First-principles data

Within r²SCAN on HSE06 geometries, V_Si-Se_Si in diamond cubic Si (charge -1, spin 1/2, about Cs symmetry, nucleus: Si with 3 Si at 2.36 to 2.43 Å, with the most spin, mean of 2 alike) (remark: sensitive to the k-mesh) is found to have a site spin magnetisation (Voronoi-cell integration) of 0.241 electrons.